DFT results

* Σ3(112) GB in Cu with a vacancy at its large-volume site: PET-MAD (a learned potential) segregation energy per point defect -1.01 eV, GB energy 0.841 J m⁻², excess volume V$_{ex}$ 0.211 angstrom
* substitutional S on Ge site 7 (4 Ti and 1 Ge neighbors) in the film of the amorphous Ti$_{0.50}$Ge$_{0.50}$/Ge contact (sample 2): a tunnelling model on r2SCAN (VASP, relaxed, force limit: 0.01) log10 of the specific contact resistivity in Ω·cm² -9.31